Simulation summary

Task: estimate the r²SCAN result for the (110) face of Pd₈P in Cmmm.
Answer: work function 4.7 eV

Q: What does PBE give for the (0001) face of KZrS₂ in R-3m?
A: The work function is 2.2 eV.